Simulation summary

monoclinic SrRu2O4 (space group No. 11); DFT-r2SCAN; magnetic moment per atom 0.00 μB per atom
tetragonal Ta3Mn3C (space group No. 123); DFT-r2SCAN; magnetic moment per atom 0.46 μB per atom
TiCrMnC (space group P4/mmm); DFT-r2SCAN; magnetic moment per atom 0.43 μB per atom
hexagonal Be3Al2B3P3O18 (space group No. 190); DFT-HSE06; magnetic moment per atom 0.00 μB per atom
hexagonal V3Mn2Si3 (space group No. 193); DFT-r2SCAN; magnetic moment per atom 0.00 μB per atom
Ba3GaTiN4 (space group P21/c); DFT-r2SCAN; magnetic moment per atom 0.00 μB per atom
monoclinic MnFeF5 (space group No. 14); DFT-HSE06; magnetic moment per atom 0.00 μB per atom
tetragonal VMoO5 (space group No. 85); DFT-r2SCAN; magnetic moment per atom 0.00 μB per atom
Co3MnSe4 (space group Cm); r²SCAN+rVV10; magnetic moment per atom 0.25 μB per atom
orthorhombic Mn3FeTiN4 (space group No. 35); DFT-r2SCAN (remark: the magnetic order is undecided); magnetic moment per atom 0.00 μB per atom
tetragonal NbSe4 (space group No. 124); DFT-r2SCAN; magnetic moment per atom 0.00 μB per atom
rhombohedral CuSnO3 (space group No. 167); r²SCAN+rVV10; magnetic moment per atom 0.00 μB per atom
trigonal Ti2GeO6 (space group No. 150); r²SCAN+rVV10; magnetic moment per atom 0.00 μB per atom
monoclinic V2CuSn (space group No. 12); DFT-r2SCAN; magnetic moment per atom 0.02 μB per atom
monoclinic MgBeAlNbN4 (space group No. 7); DFT-r2SCAN; magnetic moment per atom 0.00 μB per atom
monoclinic Cu5O4F (space group No. 11); DFT-r2SCAN; magnetic moment per atom 0.00 μB per atom
AgNiFeTiO5 (space group Pmn21); r²SCAN+U; magnetic moment per atom 0.00 μB per atom
trigonal Sc3N (space group No. 164); DFT-r2SCAN; magnetic moment per atom 0.00 μB per atom
SrCu3 (space group R-3m); DFT-r2SCAN; magnetic moment per atom 0.00 μB per atom
tetragonal Mn2N (space group No. 141); DFT-r2SCAN; magnetic moment per atom 0.00 μB per atom
tetragonal Ag2HgSiS4 (space group No. 82); r²SCAN+rVV10; magnetic moment per atom 0.00 μB per atom
monoclinic Sn3O5 (space group No. 10); r²SCAN+rVV10; magnetic moment per atom 0.00 μB per atom
monoclinic Cu3NiO5 (space group No. 12); r²SCAN+U (remark: the magnetic order is undecided); magnetic moment per atom 0.00 μB per atom
Ag2Zn3SiAs4 (space group I-42m); r²SCAN+rVV10; magnetic moment per atom 0.00 μB per atom